Simulation summary

Compound	Space group	System	Theory	Remark	Result
ZrV$_{2}$WN$_{2}$	P2$_{1}$/m	-	PBEsol+DMFT	-	largest long-lived d-shell local moment in the paramagnetic state 0.203 Bohr magnetons; largest unscreened (instantaneous) d-shell local moment 1.848 Bohr magnetons; ratio of the quasiparticle effective mass to the band mass 1.200
FeOCl	P2/c	on the lattice of FeOBr	PBEsol+DMFT	-	largest long-lived d-shell local moment in the paramagnetic state 4.737 Bohr magnetons; largest unscreened (instantaneous) d-shell local moment 4.761 Bohr magnetons
MgCdCo$_{2}$Ni$_{2}$In$_{2}$	P-4m2	at a pressure of 4 GPa	PBEsol+DMFT	-	largest long-lived d-shell local moment in the paramagnetic state 0.442 Bohr magnetons; largest unscreened (instantaneous) d-shell local moment 1.401 Bohr magnetons; ratio of the quasiparticle effective mass to the band mass 1.728
CoPtSe$_{4}$	P2/c	-	PBEsol+DMFT	-	largest long-lived d-shell local moment in the paramagnetic state 0.075 Bohr magnetons; largest unscreened (instantaneous) d-shell local moment 1.341 Bohr magnetons; ratio of the quasiparticle effective mass to the band mass 1.109
AgP2VS6	P2/c	-	PBEsol+DMFT	-	largest long-lived d-shell local moment in the paramagnetic state 1.978 Bohr magnetons; largest unscreened (instantaneous) d-shell local moment 2.458 Bohr magnetons; ratio of the quasiparticle effective mass to the band mass 2.469
SrFe$_{2}$Se$_{6}$	P-31m	at a pressure of 1.5 GPa	PBEsol+DMFT	doubtful: the cells may differ in a second way, such as a distortion that only some of them made, so their differences needn't come from the stated change	largest long-lived d-shell local moment in the paramagnetic state 0.830 Bohr magnetons; largest unscreened (instantaneous) d-shell local moment 1.856 Bohr magnetons; ratio of the quasiparticle effective mass to the band mass 1.871
Ti$_{2}$PSb	P6$_{3}$/mmc	-	PBEsol+DMFT	-	largest long-lived d-shell local moment in the paramagnetic state 0.096 Bohr magnetons; largest unscreened (instantaneous) d-shell local moment 1.629 Bohr magnetons; ratio of the quasiparticle effective mass to the band mass 1.168
Ba$_{2}$MnP$_{2}$O$_{8}$	C2/m	(001) in-plane biaxial strain of +0.8%	PBEsol+DMFT	-	largest long-lived d-shell local moment in the paramagnetic state 4.856 Bohr magnetons; largest unscreened (instantaneous) d-shell local moment 4.870 Bohr magnetons
Mn$_{2}$N	Pnnm	-	PBEsol+DMFT	-	largest long-lived d-shell local moment in the paramagnetic state 2.701 Bohr magnetons; largest unscreened (instantaneous) d-shell local moment 3.150 Bohr magnetons
double perovskite Ba$_{2}$NiMoO$_{6}$	Fm-3m	-	PBEsol+DMFT	-	largest long-lived d-shell local moment in the paramagnetic state 1.865 Bohr magnetons; largest unscreened (instantaneous) d-shell local moment 1.910 Bohr magnetons
CaCoOS	Cmc2$_{1}$	-	PBEsol+DMFT	-	largest long-lived d-shell local moment in the paramagnetic state 2.782 Bohr magnetons; largest unscreened (instantaneous) d-shell local moment 2.826 Bohr magnetons
Ti$_{3}$NiTe$_{6}$	R-3	-	PBEsol+DMFT	-	largest long-lived d-shell local moment in the paramagnetic state 0.226 Bohr magnetons; largest unscreened (instantaneous) d-shell local moment 1.609 Bohr magnetons; ratio of the quasiparticle effective mass to the band mass 1.342